Within r2SCAN+rVV10, a surface Si atom (bonded to H and 3 Si, and to Co of the adsorbate; 0.1 Å below the adsorbate-free surface's top heavy atom) beside the adsorbed product of the step Si-H* + CoCp(CO)2 → Si-Co(CO)2* + CpH on Si(100)-(2×1) with two H atoms per dimer, one at each end (adsorbed at a surface density of 0.85 × 10¹⁴ per cm²) (remark: the product may have lower forms) is found to have a bond length Si-H of 1.67 Å, a shortest bond length Si-Si of 2.36 Å, a longest bond length Si-Si of 2.38 Å and a bond length Si-Co (to the adsorbate) of 2.28 Å.